Calculated properties

| crystal | symmetry | case | method | remark | electron work function [eV] |
|---|---|---|---|---|---|
| AlMo | - | (100)-oriented film, roughly 8 angstroms thick | HSE | - | 4.09 |
| InPt4Sc3(10-10) surface | R-3m, no. 166 | thickness t = 4.0 Å | r2SCAN+SOC | - | 3.53 |
| AgCuNiSn(10-10) surface | R-3m, no. 166 | thickness t = 6.3 Å | r²SCAN | - | 4.54 |
| Mo2ReSe8W | Pm, no. 6 | 2D form, 3-layer slab | optB86b-vdW | - | 3.99 |
| Ge4Ru2Y3(010) surface | C2/m, no. 12 | thickness t = 4.3 Å | N12 | - | 3.60 |
| CoGeHf(001) surface | Pnma, no. 62 | thickness t = 7.1 Å | HSE | - | 3.87 |
| AuIn3Ni2Y3(10-10) surface | P-62m, no. 189 | thickness t = 19.5 Å | HSE | - | 3.47 |
| Co | - | (0001) film, about 10 Å thick, with Fe for the outermost Co | r²SCAN | - | 5.06 |
| Pt3Ti2Zn2(0001) surface | R-3m, no. 166 | thickness t = 13.2 Å | HSE | - | 4.42 |
| ordered Hf0.5Zr1.5N(010) surface | Amm2, no. 38 | thickness t = 11.4 Å | HSE | - | 3.33 |
| PdSe6WZr | - | 2D form | r²SCAN | doubtful | 5.65 |
| BaCa2Sn(110) surface | Cmcm, no. 63 | thickness t = 9.5 Å | r2SCAN+SOC | - | 3.16 |
| Ag2BaBi2(100) surface | P4/nmm, no. 129 | thickness t = 4.9 Å | GGA-PBEsol | - | 3.37 |
| CuTa(001) surface | P4/nmm, no. 129 | thickness t = 15.1 Å | AM05 | - | 4.53 |
| FeBi2 | I4/mcm | (101) surface, 8.7 Å film | HSE | doubtful | 3.90 |
| IrRh2(001) surface | I4_1/amd, no. 141 | thickness t = 11.4 Å | HSE | - | 5.52 |
| Ag2AsS3 | Imm2 | (010) surface, 5.7 Å film | HSE | - | 5.53 |
| ScZn6Zr2 | - | (10-10)-oriented film, film thickness ca. 13 Å, Miller–Bravais indices {11-20} in the hexagonal parent, Mg substitution at the outermost Zn positions | LDA | - | 3.51 |
| ordered Hf0.8Ti0.2N(110) surface | I4/m, no. 87 | thickness t = 19.9 Å | HSE | - | 2.59 |
| NiP3Si2(100) surface | Imm2, no. 44 | thickness t = 3.5 Å | WC | - | 5.11 |
| S2SnTe2Zr | - | Sb substitutional on S (Sb(S)) (next to 2 Sn and 1 Zr) in a sheet, 1 out of 12 | r²SCAN | doubtful | 5.66 |
| Cr3Co | Cmcm | (001) surface, 6.0 Å film | GGA-PBEsol | doubtful | 4.97 |
| Pb3S4Sn(010) surface | C2/m, no. 12 | thickness t = 6.2 Å | HSE03 | doubtful | 3.67 |
| Ge3Ta4V(100) surface | I4/mcm, no. 140 | thickness t = 10.0 Å | r²SCAN | - | 4.46 |